Task: estimate the DFT (LDA) result for W3Pb in Pm-3n.
Answer: N(E) within ~0.2 eV of E_F 0.543 states/eV per atom

Task: estimate the r²SCAN+D3(BJ) result for Sb8Se9 in R-3m (-1% biaxial strain in the (0001) plane).
Answer: strain energy per atom 1.559 meV atom⁻¹ and average in-plane normal stress (+ tensile, − compressive) -0.909 GPa

Task: estimate the rVV10 result for alpha-stannous oxide in P4/nmm, #129 ([001], [110] shear strain component = +3.6%).
Answer: strain energy per atom 1.798 meV atom⁻¹ and stress in shear 0.866 GPa

Q: What does DFT-PBEsol give for cubic Ba2BiTaO6 in Fm-3m, #225?
A: The volumetric mass density is 7.988 g/cm3, the average nearest-neighbour interatomic distance is 2.229 Å, the lattice constant a is 8.584 Å and the min. NN distance for Bi is 2.306 Å.

Task: estimate the mBEEF result for L12 Pt3Ga.
Answer: N(E) within ~0.2 eV of E_F 0.533 states/eV per atom and average Fermi velocity 3.790 10⁵ m/s

Q: What does DFT-r2SCAN give for Ta6W5Nb in Immm, #71?
A: The N(E) within ~0.4 eV of E_F is 0.844 states/eV per atom.

Task: estimate the DFT-r2SCAN result for ordered Sr0.5Ca0.5AuGa in P-3m1, #164 (uniaxially strained by -3% along [0001], zero transverse strain).
Answer: average nearest-neighbour interatomic distance 2.835 Å, shortest center-to-vertex distance in the Ca coordination polyhedron 3.099 Å and longest Ca bond length in the first coordination shell 3.102 Å

Task: estimate the DFT-r2SCAN result for Ta4Pd3Au in Pm, #6 (under biaxial strain of +1% in the (100) plane, other dimensions fixed).
Answer: average nearest-neighbour interatomic distance 2.686 Å, shortest center-to-vertex distance in the Au coordination polyhedron 2.723 Å and longest Au bond length in the first coordination shell 2.821 Å

Task: estimate the MS1 result for Pt5S5O3 in Cm (remark: doubtful: it includes the strain energy of another functional's geometry).
Answer: heat of formation -0.23 eV per atom

Task: estimate the MS-B86bl result for Sc2Au2Cd3 in R-3m, #166.
Answer: N(E) within ~0.2 eV of E_F 0.416 states/eV per atom

Task: estimate the DFT-HSE06 result for In2GaBP4 in P1, #1.
Answer: energy per atom referenced to the Pmm2 atomic arrangement -12.82 meV atom⁻¹

Task: estimate the DD-r²SCANH result for SrSnZr2O6 in R3, #146 (8 GPa).
Answer: theoretical lowest direct band-gap energy E_dir 4.535 eV

Task: estimate the HSE06+D3(BJ) result for C20H28I2O4 in P2_1/c, #14 (remark: without LO-TO splitting).
Answer: ω_max(Γ) 3224 cm⁻¹

Q: What does DFT-r2SCAN give for ScInCS in P2/m, #10 (uniaxial strain ε = +1.5% along [001])?
A: The lattice constant a is 6.074 Å, the unit-cell edge length b is 3.503 Å, the lattice parameter c is 6.495 Å, the volumetric mass density is 5.214 g/cm3, the average nearest-neighbour interatomic distance is 2.424 Å and the shortest center-to-vertex distance in the S coordination polyhedron is 2.677 Å.

Q: What does GAM give for Zn5In2O8 in I-4m2, #119?
A: The harmonic mean of the directional hole effective masses is 0.672 m₀.

Q: What does DFT (LDA) give for ZrTeS2 in Pm, #6 ((001) in-plane biaxial strain of +2%) (remark: doubtful: the gap is so narrow that the bands may be crossed or inverted)?
A: The theoretical lowest direct band-gap energy E_dir is 0.172 eV.